Simulation summary

Hf$_{2}$Fe$_{12}$P$_{7}$ (P$\bar{6}$) was studied in DFT-r2SCAN, where its E$_{f}$ equals -0.53 eV per atom.

Co on W's site in La6WO12 (R-3) was studied in DD-RSH-CAM, where its transition level ε(2+/+) measured from the VBM equals 1.52 eV, its transition level ε(2+/+) measured down from the CBM equals 4.16 eV, its transition level ε(+/3-) measured from the VBM equals 1.84 eV, its transition level ε(+/3-) measured down from the CBM equals 3.84 eV, its transition level ε(3-/4-) measured from the VBM equals 3.27 eV and its transition level ε(3-/4-) measured down from the CBM equals 2.41 eV.

In$_\text{Ag}$ in delafossite AgInO$_{2}$ was studied in r2SCAN with HSE06 band edges (remark: further charges may be stable), where its emission bandwidth at 300 K for electron capture by a center of charge +2 equals 0.31 eV.

V on Y's site in SrY2O4 (Fd-3m) was studied in DFT-HSE06, where its transition level ε(2+/+) measured from the VBM equals 1.57 eV, its transition level ε(2+/+) measured down from the CBM equals 3.70 eV, its transition level ε(+/0) measured from the VBM equals 2.60 eV, its transition level ε(+/0) measured down from the CBM equals 2.68 eV, its transition level ε(0/-) measured from the VBM equals 4.04 eV and its transition level ε(0/-) measured down from the CBM equals 1.24 eV.

Within r2SCAN with HSE06 band edges, N$_\text{O}$ in LuBiO$_{3}$ (Pnma) (Wyckoff 8d, x = 0.18, y = 0.56, z = 0.67) (remark: further charges may be stable) is found to have a transition level ε(3+/+) measured from the VBM of 0.63 eV, a transition level ε(3+/+) measured down from the CBM of 3.33 eV, a transition level ε(+/0) measured from the VBM of 0.67 eV, a transition level ε(+/0) measured down from the CBM of 3.29 eV, a transition level ε(0/-) measured from the VBM of 0.82 eV and a transition level ε(0/-) measured down from the CBM of 3.14 eV.

Eu on Sr's site in Sr2TeF2 (I4/mmm) was studied in r2SCAN with HSE06 band edges, where its number of unpaired electrons (q = +1) equals 6 and its number of unpaired electrons (q = 0) equals 7.

Within r2SCAN+rVV10, Ce2SiI2 (P-3m1) is found to have a V/N of 36.1 Å³/atom.

The (100) surface of Ag8In (I4/mmm) (ending in Ag2In over 3 Ag and, on the other side, ending in 3 Ag over 3 Ag) was studied in DFT-r2SCAN, where its mean surface excess energy per unit area equals 1.02 J/m^2 and its directionally averaged mean tensile surface stress f equals 1.0 N/m.